1. chalcopyrite MgSnAs2 [I-42d]: DFT-r2SCAN r2SCAN gap without the coupling 1.03 eV
2. Ba5In2As6 [Pbam]: DFT-r2SCAN r2SCAN gap without the coupling 0.28 eV
3. Li4Al3Si3O12Cl [P-43n]: DFT-r2SCAN r2SCAN gap without the coupling 6.04 eV
4. In2ZrF6 [P-3m1]: DFT-r2SCAN r2SCAN gap without the coupling 1.16 eV
5. GeSeS [P2_1/c]: DFT-r2SCAN r2SCAN gap without the coupling 1.98 eV
6. Na2HAt [P4/nmm]: DFT-r2SCAN r2SCAN gap without the coupling 3.73 eV
7. RbYGeS3 [P2_1/m]: DFT-r2SCAN r2SCAN gap without the coupling 1.39 eV
8. CdCl2·H2O [Cmcm]: DFT-r2SCAN r2SCAN gap without the coupling 3.72 eV